r²SCAN+rVV10 predicts that melt-quenched amorphous 64.8HfO$_2$·11.7La$_2$O$_3$·23.5TiO$_2$ (remark: a learned potential made the glass) has an electronic dielectric constant of 4.43 and a static dielectric constant of 22.8. r²SCAN+rVV10 gives melt-quenched amorphous 79.8HfO$_2$·6.7Ta$_2$O$_5$·5.6Al$_2$O$_3$·7.9ZrO$_2$ (remark: a learned potential made the glass) an electronic dielectric constant of 4.29 and a static dielectric constant of 19.6. r²SCAN+rVV10 gives melt-quenched amorphous Ge$_{14}$Sb$_{33}$Te$_{53}$ (remark: a learned potential made the glass) an electronic dielectric constant of 21.3 and a static dielectric constant of 44.3. r²SCAN+rVV10 predicts that melt-quenched amorphous 23.5In$_2$O$_3$·42ZnO·34.6HfO$_2$ (remark: a learned potential made the glass) has an electronic dielectric constant of 4.30 and a static dielectric constant of 17.8. r²SCAN+rVV10 predicts that amorphous Zr35Te65 oxide (remark: a learned potential made the glass) has an electronic dielectric constant of 4.38 and a static dielectric constant of 18.6. r²SCAN+rVV10 gives melt-quenched amorphous 48.1Al$_2$O$_3$·19.3SiO$_2$·17.8HfO$_2$·14.8SrO (remark: a learned potential made the glass) an electronic dielectric constant of 2.89 and a static dielectric constant of 9.88. r²SCAN+rVV10 gives amorphous As39Te61 (remark: a learned potential made the glass) an electronic dielectric constant of 18.9 and a static dielectric constant of 40.2. r²SCAN+rVV10 predicts that melt-quenched amorphous Ge$_{18}$Si$_{30}$Te$_{36}$Se$_{16}$ (remark: a learned potential made the glass) has an electronic dielectric constant of 10.2 and a static dielectric constant of 13.7. r²SCAN+rVV10 gives melt-quenched amorphous Si$_{0.86}$Ca$_{0.08}$B$_{0.06}$O$_{1.046}$N$_{0.563}$ (remark: a learned potential made the glass) an electronic dielectric constant of 2.82 and a static dielectric constant of 6.22. r²SCAN+rVV10 gives melt-quenched amorphous Al$_{0.55}$Si$_{0.45}$O$_{1.05}$N$_{0.45}$ (remark: a learned potential made the glass) an electronic dielectric constant of 3.02 and a static dielectric constant of 7.55. r²SCAN+rVV10 predicts that amorphous Zr45Hf36Mg19 oxide (remark: a learned potential made the glass) has an electronic dielectric constant of 4.34 and a static dielectric constant of 22.9. r²SCAN+rVV10 gives melt-quenched amorphous 53.6La$_2$O$_3$·28.2Ta$_2$O$_5$·9.1ZrO$_2$·9.1TeO$_2$ (remark: a learned potential made the glass) an electronic dielectric constant of 4.27 and a static dielectric constant of 24.3. r²SCAN+rVV10 gives amorphous Hf70Al25Si5 oxynitride with 50% N (remark: a learned potential made the glass) an electronic dielectric constant of 5.28 and a static dielectric constant of 20.8. r²SCAN+rVV10 predicts that melt-quenched amorphous Hf$_{0.68}$Zr$_{0.17}$Al$_{0.1}$Si$_{0.05}$O$_{0.78}$N$_{0.78}$ (remark: a learned potential made the glass) has an electronic dielectric constant of 5.79 and a static dielectric constant of 23.5. r²SCAN+rVV10 gives melt-quenched amorphous Hf$_{0.62}$Mg$_{0.17}$Zr$_{0.15}$Si$_{0.06}$O$_{1.544}$N$_{0.191}$ (remark: a learned potential made the glass) an electronic dielectric constant of 4.35 and a static dielectric constant of 20.3. r²SCAN+rVV10 predicts that amorphous Sb27As18Se55 (remark: a learned potential made the glass) has an electronic dielectric constant of 10.6 and a static dielectric constant of 27.0.